First-principles data

solid Co(cod)(C5H5), P21/c molecular crystal with 4 formula units in the primitive unit cell by r2SCAN-D4//rev-vdW-DF2 (remark: the same calculation in rev-vdW-DF2 missed its lab check on differences between like compounds) => vibrationless sublimation energy Δ_subE at 0 K 95.2 kJ/mol, Δ_subH at 298 K 89.5 kJ/mol, D4 dispersion contribution to the static sublimation energy 60.4 kJ/mol